Calculated properties

crystal  space group  theory  result
tetragonal Ni5GeB  P4/mmm, tetragonal  r²SCAN  electrons per atom (filled shells, Ni 3d) 8.8; band centre from the Fermi level (filled shells, Ni 3d) -1.95 eV; electrons per atom (filled shells, Ge 4s) 1.5; band centre from the Fermi level (filled shells, Ge 4s) -9.93 eV; electrons per atom (filled shells, Ge 4p) 3.1; band centre from the Fermi level (filled shells, Ge 4p) -4.82 eV
rhombohedral KLaPo2  R-3m, rhombohedral  r2SCAN+rVV10  electrons per atom (filled shells, Po 6p) 4.8; band centre from the valence band top (filled shells, Po 6p) -1.30 eV
trigonal CdZn4Te5  P3m1, trigonal  r2SCAN+rVV10  electrons per atom (filled shells, Te 5p) 5.1; band centre from the valence band top (filled shells, Te 5p) -2.61 eV
triclinic AgGa6Al  P-1, triclinic  r²SCAN  electrons per atom (filled shells, Ag 4d) 9.7; band centre from the Fermi level (filled shells, Ag 4d) -5.58 eV; electrons per atom (filled shells, Ga 4s) 1.2; band centre from the Fermi level (filled shells, Ga 4s) -5.86 eV; electrons per atom (filled shells, Ga 4p) 1.9; band centre from the Fermi level (filled shells, Ga 4p) -3.77 eV
BaFeN3  Cmcm  r²SCAN  electrons per atom (filled shells, Ba 5p) 6.0; band centre from the valence band top (filled shells, Ba 5p) -13.31 eV; electrons per atom (filled shells, Fe 3d) 6.3; band centre from the valence band top (filled shells, Fe 3d) -3.40 eV; electrons per atom (filled shells, N 2p) 3.8; band centre from the valence band top (filled shells, N 2p) -4.98 eV
rhombohedral Ca2InRh3O8  R3m, rhombohedral  r²SCAN  electrons per atom (filled shells, In 5s) 0.7; band centre from the valence band top (filled shells, In 5s) -6.13 eV; electrons per atom (filled shells, In 5p) 0.7; band centre from the valence band top (filled shells, In 5p) -5.02 eV; electrons per atom (filled shells, Rh 4d) 7.3; band centre from the valence band top (filled shells, Rh 4d) -2.53 eV
monoclinic C13H13N3OS  P2_1, monoclinic  r2SCAN+rVV10  electrons per atom (filled shells, C 2p) 2.7; band centre from the valence band top (filled shells, C 2p) -5.28 eV; electrons per atom (filled shells, H 1s) 0.6; band centre from the valence band top (filled shells, H 1s) -6.37 eV; electrons per atom (filled shells, O 2p) 4.6; band centre from the valence band top (filled shells, O 2p) -5.39 eV
SrRhO3  Pnma  r²SCAN  electrons per atom (filled shells, Rh 4d) 7.0; band centre from the Fermi level (filled shells, Rh 4d) -3.51 eV; electrons per atom (filled shells, O 2p) 5.0; band centre from the Fermi level (filled shells, O 2p) -3.38 eV
hexagonal Ag5Mg3F12  P-62m, hexagonal  r²SCAN  electrons per atom (filled shells, Ag 4d) 9.8; band centre from the Fermi level (filled shells, Ag 4d) -1.05 eV; electrons per atom (filled shells, F 2p) 5.8; band centre from the Fermi level (filled shells, F 2p) -3.65 eV
triclinic C24H28N4O4  P-1, triclinic  r2SCAN+rVV10  electrons per atom (filled shells, N 2p) 2.6; band centre from the valence band top (filled shells, N 2p) -5.16 eV
tetragonal Ba2LaTeO6  I4/m, tetragonal  r²SCAN  electrons per atom (filled shells, Ba 5p) 5.9; band centre from the Fermi level (filled shells, Ba 5p) -13.85 eV; electrons per atom (filled shells, La 5d) 1.3; band centre from the Fermi level (filled shells, La 5d) -5.02 eV; electrons per atom (filled shells, La 4f) 0.3; band centre from the Fermi level (filled shells, La 4f) -4.16 eV
tetragonal Ni12ZnSb3  P4/mmm, tetragonal  r²SCAN  electrons per atom (filled shells, Sb 5p) 3.5; band centre from the Fermi level (filled shells, Sb 5p) -5.55 eV
wurtz-stannite AgCd2GaSe4  Pmn2_1, orthorhombic  r2SCAN+rVV10  electrons per atom (filled shells, Ga 4p) 1.7; electrons per atom (filled shells, Se 4p) 4.9; band centre from the valence band top (filled shells, Se 4p) -2.48 eV
Y6RhO12  R-3  r²SCAN  electrons per atom (filled shells, Y 4d) 1.2; band centre from the valence band top (filled shells, Y 4d) -2.16 eV; electrons per atom (filled shells, Rh 4d) 6.4; band centre from the valence band top (filled shells, Rh 4d) -4.61 eV; electrons per atom (filled shells, O 2p) 4.9; band centre from the valence band top (filled shells, O 2p) -1.69 eV
TaRhIrGa  I-4m2  r²SCAN  electrons per atom (filled shells, Ta 5d) 3.8; band centre from the Fermi level (filled shells, Ta 5d) -3.94 eV; electrons per atom (filled shells, Rh 4d) 8.3; band centre from the Fermi level (filled shells, Rh 4d) -3.53 eV; electrons per atom (filled shells, Ir 5d) 7.9; band centre from the Fermi level (filled shells, Ir 5d) -3.83 eV
orthorhombic Ta2GaAl  Cmcm, orthorhombic  r²SCAN  electrons per atom (filled shells, Ta 5d) 4.1; band centre from the Fermi level (filled shells, Ta 5d) -2.08 eV; electrons per atom (filled shells, Ga 4s) 1.0; band centre from the Fermi level (filled shells, Ga 4s) -7.52 eV; electrons per atom (filled shells, Ga 4p) 2.4; band centre from the Fermi level (filled shells, Ga 4p) -3.61 eV